Calculated properties

transition-state theory on RPBE//r2SCAN+rVV10 predicts that the reaction H2S(g) → SH* + H* (dissociative adsorption; SH goes to the Ga atom and H to the As atom) at the two atoms of one dimer (bare Ga and bare As) on clean GaAs(001) with α-type c(4×4) reconstruction (for the centre dimer of a block in a cell of 1.28 nm²) (remark: r2SCAN+rVV10 missed its lab check on barriers) has a log10 of the gas-surface reaction rate in s⁻¹ per free site at a reactant gas pressure of 1 Torr and 400 °C of -2.0, a log10 of the gas-surface reaction rate in s⁻¹ per free site at a reactant gas pressure of 1 Torr and 550 °C of -1.2 and a log10 of the gas-surface reaction rate in s⁻¹ per free site at a reactant gas pressure of 1 Torr and 700 °C of -0.6. transition-state theory on HSE06-D3(BJ)//r2SCAN+rVV10 gives the etch step CF4(g) → CF3 (on 1 Si) + F (on 1 Si), with the surface's Si-Si parted (CF4 breaking its C-F bond) on adsorbate-free Si(111) 2×2 reconstruction with adatoms and rest atoms (1.54 nm^2 surface supercell) (remark: not checked against measurements; a spin crossing wasn't calculated) a log10 of the rate of passing over the activation barrier in s⁻¹ per available site, gas reactant at 1 Torr, 25 °C of -24.5, a log10 of the rate of passing over the activation barrier in s⁻¹ per available site, gas reactant at 1 Torr, 250 °C of -12.5, a log10 of the rate of passing over the activation barrier in s⁻¹ per available site, gas reactant at 1 Torr, 600 °C of -6.0, a log10 of the rate coefficient in s⁻¹ for crossing the activation barrier from the adsorbed state, 25 °C of -16.9 and a log10 of the rate coefficient in s⁻¹ for crossing the activation barrier from the adsorbed state, 250 °C of -4.2. transition-state theory on HSE06-D3(BJ)//r2SCAN+rVV10 with a CCSD(T) cluster correction gives the etch step (*GeH)(*Si)2Si(OH) + HF(g) → (*GeH)(*Si)2SiF + H2O(g) (HF replacing OH) on dimer-reconstructed (100) face of Si0.5Ge0.5 with OH bound to each dimer's silicon atom and H to its germanium partner, alternating sides along the row (scission of the 1.66 Å bond at the Si center initially coordinated by one O (1.66 Å), two Si (2.35, 2.36 Å) and one Ge (2.47 Å), 1.22 nm² cell) (remark: r2SCAN+rVV10 missed its lab check on barriers; one random arrangement of the alloy) a log₁₀[r(1 Torr, 25 °C)/s⁻¹] for reaction from the gas phase (r per free site) of -10.3, a log₁₀[r(1 Torr, 250 °C)/s⁻¹] for reaction from the gas phase (r per free site) of -5.0, a log₁₀[r(1 Torr, 600 °C)/s⁻¹] for reaction from the gas phase (r per free site) of -2.1, a log₁₀[k(25 °C)/s⁻¹] for reaction from the adsorbed complex of -9.8, a log₁₀[k(250 °C)/s⁻¹] for reaction from the adsorbed complex of -0.4 and a log₁₀[k(600 °C)/s⁻¹] for reaction from the adsorbed complex of 4.5. transition-state theory on HSE06-D3(BJ)//r2SCAN+rVV10 with a CCSD(T) cluster correction gives the etch step (*O)2SiF2 + ClF3(g) → (*O)SiF3 + *OClF2 (ClF3 breaking the Si-O back bond) on amorphous SiO2 with 4.1 F per nm² (at the Si that starts bonded to F at 1.56, F at 1.58, O at 1.60 and O at 1.61 Å, whose 1.61 Å bond breaks, 1.45 nm² cell) (remark: r2SCAN+rVV10 missed its lab check on barriers; a lower path may exist; one patch of a glass that a learned potential made; one site of one small amorphous model; the surface is metastable, as it has a lower form) a log₁₀[r(1 Torr, 25 °C)/s⁻¹] for reaction from the gas phase (r per free site) of -12.3, a log₁₀[r(1 Torr, 250 °C)/s⁻¹] for reaction from the gas phase (r per free site) of -6.8, a log₁₀[r(1 Torr, 600 °C)/s⁻¹] for reaction from the gas phase (r per free site) of -3.7, a log₁₀[k(25 °C)/s⁻¹] for reaction from the adsorbed complex of -6.4, a log₁₀[k(250 °C)/s⁻¹] for reaction from the adsorbed complex of 1.4 and a log₁₀[k(600 °C)/s⁻¹] for reaction from the adsorbed complex of 5.5. transition-state theory on rev-vdW-DF2//r2SCAN+rVV10 predicts that the ligand transfer F* + SiCl(CH3)3 → Cl* + SiF(CH3)3, which hands Cl to a top Hf atom (originally bonded to 5 F and 3 O) on F-terminated m-HfO2(-111) (18.3 F nm⁻²) (1.31 nm^2 surface supercell) (remark: r2SCAN+rVV10 missed its lab check on barriers; a lower path may exist; a surface atom is also pulled from its site; the starting site has a lower form; the surface is metastable, as it has a lower form) has a log10 of the rate of passing over the activation barrier in s⁻¹ per available site, gas reactant at 1 Torr, 150 °C of -13.0, a log10 of the rate of passing over the activation barrier in s⁻¹ per available site, gas reactant at 1 Torr, 250 °C of -10.5, a log10 of the rate of passing over the activation barrier in s⁻¹ per available site, gas reactant at 1 Torr, 350 °C of -8.8, a log10 of the rate coefficient in s⁻¹ for crossing the activation barrier from the adsorbed state, 150 °C of -6.2, a log10 of the rate coefficient in s⁻¹ for crossing the activation barrier from the adsorbed state, 250 °C of -2.8 and a log10 of the rate coefficient in s⁻¹ for crossing the activation barrier from the adsorbed state, 350 °C of -0.5. transition-state theory on HSE06-D3(BJ)//r2SCAN+rVV10 predicts that the reaction SiH3CH3(g) → SiH3* + CH3* (dissociative adsorption; SiH3 goes to the Ge rest atom and CH3 to the Ge adatom) at an adatom and the nearest rest atom (bare Ge and bare Ge) on clean Ge(111)-2x2, adatom model (periodic surface cell, 1.66 nm²) (remark: r2SCAN+rVV10 missed its lab check on barriers) has a log10 of the gas-surface reaction rate in s⁻¹ per free site at a reactant gas pressure of 1 Torr and 300 °C of -9.2, a log10 of the gas-surface reaction rate in s⁻¹ per free site at a reactant gas pressure of 1 Torr and 400 °C of -7.6, a log10 of the gas-surface reaction rate in s⁻¹ per free site at a reactant gas pressure of 1 Torr and 500 °C of -6.4, a lg(k/s⁻¹), adsorbed state → TS, at 300 °C of -3.2, a lg(k/s⁻¹), adsorbed state → TS, at 400 °C of -1.1 and a lg(k/s⁻¹), adsorbed state → TS, at 500 °C of 0.4. transition-state theory on RPBE//r2SCAN+rVV10 gives the reaction GaCl(g) + H* → GaHCl* (insertion in a surface bond) at a surface N atom on InN (000-1) face covered with adsorbed hydrogen (0.75 ML H coverage, 1.30 nm² surface cell) (remark: not checked against measurements) a log10 of the gas-surface reaction rate in s⁻¹ per free site at a reactant gas pressure of 1 Torr and 550 °C of -3.1, a log10 of the gas-surface reaction rate in s⁻¹ per free site at a reactant gas pressure of 1 Torr and 700 °C of -2.2, a lg(k/s⁻¹), adsorbed state → TS, at 400 °C of 0.4, a lg(k/s⁻¹), adsorbed state → TS, at 550 °C of 2.7 and a lg(k/s⁻¹), adsorbed state → TS, at 700 °C of 4.3. transition-state theory on rev-vdW-DF2//r2SCAN+rVV10 gives the ligand transfer F* + WCl6 → Cl* + WFCl5, which hands Cl to a top Hf atom (originally bonded to 6 F) on HfF4(100) facet (1.52 nm^2 surface supercell) (remark: r2SCAN+rVV10 missed its lab check on barriers) a log10 of the rate of passing over the activation barrier in s⁻¹ per available site, gas reactant at 1 Torr, 150 °C of -3.0, a log10 of the rate of passing over the activation barrier in s⁻¹ per available site, gas reactant at 1 Torr, 250 °C of -2.4, a log10 of the rate of passing over the activation barrier in s⁻¹ per available site, gas reactant at 1 Torr, 350 °C of -2.0, a log10 of the rate coefficient in s⁻¹ for crossing the activation barrier from the adsorbed state, 150 °C of 2.6, a log10 of the rate coefficient in s⁻¹ for crossing the activation barrier from the adsorbed state, 250 °C of 4.5 and a log10 of the rate coefficient in s⁻¹ for crossing the activation barrier from the adsorbed state, 350 °C of 5.7.